| Crystal | Space group | Case | Theory | Remark | Mean phonon-defect scattering rate from the mass change alone (1.5 THz) [ns⁻¹] | Mean phonon-defect scattering rate from the mass change alone (4 THz) [ns⁻¹] |
|---|---|---|---|---|---|---|
| GaInO4Zn | R3m | point defect Mg(Ga), ordered host, 1×10²⁰ defects per cm³ in charge state -1, excluding free-carrier scattering | r2SCAN + T-matrix and Boltzmann transport | this method missed its lab check on dopants that give free carriers; the real, disordered material conducts heat much less well | 0.21 | 2.7 |